Simulation summary

transition-state theory on PBEsol with r2SCAN+rVV10's prefactor predicts that a single Al adatom at a B step (with a triangular microfacet) of Mg(0001) (remark: the same calculation in r2SCAN+rVV10 missed its lab check on barriers; the adatom is metastable, as it's lower once it enters or rearranges the surface) has a single-path hop rate of a step-attached adatom along the step foot at 25 °C of 2.7e+08 s⁻¹, a single-path hop rate of a step-attached adatom along the step foot at 100 °C of 1.8e+09 s⁻¹, a single-path hop rate of a step-attached adatom along the step foot at 250 °C of 1.6e+10 s⁻¹ and a single-path hop rate of a step-attached adatom along the step foot at 400 °C of 5.4e+10 s⁻¹.
transition-state theory on RPBE with PBEsol's prefactor gives an individual Ti adatom at the Hf(0001) B-step with triangular microfacets (remark: the same calculation in r2SCAN+rVV10 missed its lab check on barriers; functionals disagree on its spin; only a scale, as the barrier is under 3 kT) a single-path hop rate of a step-attached adatom along the step foot at 25 °C of 1.3e+11 s⁻¹, a single-path hop rate of a step-attached adatom along the step foot at 100 °C of 2.2e+11 s⁻¹, a single-path hop rate of a step-attached adatom along the step foot at 250 °C of 4.3e+11 s⁻¹ and a single-path hop rate of a step-attached adatom along the step foot at 400 °C of 6.3e+11 s⁻¹.
transition-state theory on PBEsol with r2SCAN+rVV10's prefactor gives a single Pt adatom at an A step (with a square microfacet) of Ag(111) (remark: the same calculation in r2SCAN+rVV10 missed its lab check on barriers; the adatom is metastable, as it's lower once it enters or rearranges the surface) a single-path hop rate of a step-attached adatom along the step foot at 25 °C of 100 s⁻¹, a single-path hop rate of a step-attached adatom along the step foot at 100 °C of 12000 s⁻¹, a single-path hop rate of a step-attached adatom along the step foot at 250 °C of 3e+06 s⁻¹ and a single-path hop rate of a step-attached adatom along the step foot at 400 °C of 6.3e+07 s⁻¹.
transition-state theory on RPBE with PBEsol's prefactor gives an individual Hf adatom at the Ti(0001) B-step with triangular microfacets (remark: the same calculation in r2SCAN+rVV10 missed its lab check on barriers; the adatom is metastable, as it's lower once it enters or rearranges the surface) a single-path hop rate of a step-attached adatom along the step foot at 25 °C of 1.5e+08 s⁻¹, a single-path hop rate of a step-attached adatom along the step foot at 100 °C of 9.4e+08 s⁻¹, a single-path hop rate of a step-attached adatom along the step foot at 250 °C of 7.9e+09 s⁻¹ and a single-path hop rate of a step-attached adatom along the step foot at 400 °C of 2.6e+10 s⁻¹.